GaSb (dopant: Zn, doping density: 10^19.27/cm³, growth: 400 °C at anion share 1) was studied in VASP (PBEsol with hybrid band edges), where its log10 p (cm^-3) equals 19.27, its log10(compensating charge concentration [cm^-3]) equals 14.27, its log10 of the solubility limit in cm⁻³ equals 20.21 and its supersaturation of the dopant equals -0.360 eV.
Within HSE (33% exact exchange) defect energies in mass action, 350 °C-annealed GaSb with an AlSb content of 40% and zinc doping of 10^18 cm⁻³ (growth conditions: 520 °C, anion share 0.5, 10^−3 bar hydrogen) is found to have a log10 p (cm^-3) of 17.92, a log10 of the solubility limit in cm⁻³ of 20.10 and a supersaturation of the dopant of -0.730 eV.